Computed values

r2SCAN with HSE06 band edges gives Zn on GaSb (110) (remark: this method failed a lab check: a barrier's change between two contacts on one III–V crystal; this method failed a lab check: a barrier's change between two nitrides or other such compounds on Si or Ge) a Φ_Bn of 0.464 eV and a Φ_Bp of 0.0733 eV.
r2SCAN+rVV10 gives P42/mnm IrO2(100) on Fd-3m YRh2(110) an interface separation energy of 4.11 J/m^2, a shortest distance across the interface of 2.03 Å and a contact potential difference (CPD) of 2.46 eV.
r2SCAN with HSE06 band edges predicts that Ta3Tl on amorphous Al2O3 (remark: a learned potential made the glass; doubtful) has a Φ_Bp of 4.39 eV.
HSE06+SOC gives In0.4375Ga0.5625As0.5Sb0.5/In0.9375Al0.0625As0.8125Sb0.1875 on GaSb(110) a conduction band offset E_c(In₀.₉₃₇₅Al₀.₀₆₂₅As₀.₈₁₂₅Sb₀.₁₈₇₅) − E_c(In₀.₄₃₇₅Ga₀.₅₆₂₅As₀.₅Sb₀.₅) of -0.197 eV, a valence band offset E_v(In₀.₄₃₇₅Ga₀.₅₆₂₅As₀.₅Sb₀.₅) − E_v(In₀.₉₃₇₅Al₀.₀₆₂₅As₀.₈₁₂₅Sb₀.₁₈₇₅) of 0.212 eV, a calculated bandgap of In₀.₄₃₇₅Ga₀.₅₆₂₅As₀.₅Sb₀.₅ of 0.252 eV and a calculated bandgap of In₀.₉₃₇₅Al₀.₀₆₂₅As₀.₈₁₂₅Sb₀.₁₈₇₅ of 0.266 eV.
r2SCAN+rVV10 with HSE06 band edges predicts that tetragonal GeO₂ (100) covered by cubic SnF₃ (100), coincidence cell 2 has a valence band offset E_v(SnF₃) − E_v(GeO₂) of 1.28 eV and a conduction band offset E_c(SnF₃) − E_c(GeO₂) of 1.50 eV.
r2SCAN+rVV10 with HSE06 band edges gives cubic CdTe (100) covered by tetragonal Ba₃In₂O₆ (001) a valence band offset E_v(Ba₃In₂O₆) − E_v(CdTe) of -1.47 eV and a conduction band offset E_c(Ba₃In₂O₆) − E_c(CdTe) of -0.643 eV.
r2SCAN+rVV10 gives an orthorhombic YF₃ (010)/tetragonal InGaSb₂ (100) [zincblende (110)] stack an interface separation energy of 0.350 J/m^2, a shortest distance across the interface of 2.53 Å and an interface dipole of -0.115 eV.
r2SCAN predicts that the Pd2 V1 (110) surface in Immm, no. 71 has an electron work function of 4.56 eV.